r²SCAN predicts that MgV3Fe8 (R3m) (on the lattice of MgTa3Fe8) (remark: doubtful) has a density of states within about 0.4 eV of the Fermi level of 0.735 states/eV per atom, a spin polarisation near the Fermi level of -13.18 % and a largest spin moment on one atom of 2.592 μB.